Q: What does r2SCAN+rVV10 give for Ba4In24ORa24Se19 [Cm]?
A: The mean atomic volume is 35.8 A^3/atom.

Task: estimate the r²SCAN result for FeNi2Pd3 [Cmmm].
Answer: maximum on-site magnetic moment 3.46 Bohr magnetons, magnetic polarization J 0.90 T, absolute value of the spin polarization at EF 58 % and FM stabilisation energy against the most favourable competing order 58 meV per magnetic atom

Q: What does r2SCAN+rVV10 give for ordered Ga0.5Al0.5Te [Cm]?
A: The heat of formation is -0.44 eV per atom.

Q: What does PBEsol give for the (211) surface of Heusler Pd2HfSn [Fm-3m]?
A: The specific surface energy is 1.60 J/m^2.

Task: estimate the r²SCAN result for AsLaMgO6Sr [P21/m] (spin-unpolarized).
Answer: heat of formation -2.83 eV per atom

Task: estimate the r²SCAN result for Al6Os4SiZn [P2].
Answer: ρ_calc 10.32 g cm⁻³ and cohesive energy Ec 5.52 eV per atom

Q: What does HSE06 give for Na2Se2Zn [Ibam]?
A: The heat of formation is -1.06 eV per atom.

Q: What does r²SCAN give for CoTa [Pm-3m]?
A: The signed distance to the hull of all other phases (positive above) is -59 meV atom⁻¹ and the DOS at EF is 0.28 per eV per atom.

Q: What does r²SCAN give for AlCo2Ni5 [I4/mmm]?
A: The ρ_calc is 8.43 g cm⁻³, the signed distance to the hull of all other phases (positive above) is 33 meV atom⁻¹, the cohesive energy Ec is 4.73 eV per atom and the DOS at EF is 0.84 per eV per atom.

Q: What does r2SCAN+rVV10 give for ordered CoGa0.5Al0.5 [Fm-3m]?
A: The heat of formation is -0.37 eV per atom.

Task: estimate the r²SCAN result for the (10-12) surface of CaHgSn [P63mc].
Answer: specific surface energy 0.68 J/m^2

Q: What does r2SCAN+rVV10 give for ordered Sc1.5Al0.5N [P63/mmc]?
A: The incompressibility is 136 GPa.

Task: estimate the r²SCAN result for MgNi4In [F-43m].
Answer: shear modulus G 57 GPa and Young modulus 152 GPa

Task: estimate the r²SCAN result for Ba4O10Ti3 [C2/c].
Answer: calculated direct band gap 4.68 eV

Task: estimate the r²SCAN result for the (0001) surface of Ru2PtSn6 [P-3m1].
Answer: specific surface energy 0.77 J/m^2

Task: estimate the r²SCAN result for Fe2HfSi2 [I4/mmm].
Answer: incompressibility 166 GPa

Q: What does derived from HSE06, and from the study of doping limits (r2SCAN+rVV10, against HSE06's band edges) give for AgCuGa2Se2Te2 [C2]?
A: The width of the Fermi-level window between the doping limits is 0.73 eV.

Task: estimate the r²SCAN result for Cu16OTi3 [P-3].
Answer: magnetic moment per atom 0.00 μB per atom

Task: estimate the r2SCAN+rVV10 result for Ca3GeSSe3 [I-4].
Answer: ρ_calc 3.84 g cm⁻³, signed distance to the hull of all other phases (positive above) 31 meV atom⁻¹ and cohesive energy Ec 4.55 eV per atom

Task: estimate the HSEsol result for Bi7BrCl48K24 [P-1].
Answer: magnetic moment per atom 0.00 μB per atom

Task: estimate the r²SCAN result for BCaPt4 [P6/mmm].
Answer: mean atomic volume 16.2 A^3/atom

Q: What does r²SCAN give for Al3Cu(103) surface [P4/mmm]?
A: The work function is 4.22 eV.

Q: What does r²SCAN give for C5Ta4V [I4/m]?
A: The mean atomic volume is 10.8 A^3/atom.

Q: What does r2SCAN+rVV10 give for AgAs2CuNa4 [C2/m]?
A: The ρ_calc is 4.05 g cm⁻³, the signed distance to the hull of all other phases (positive above) is 0 meV atom⁻¹ and the cohesive energy Ec is 2.70 eV per atom.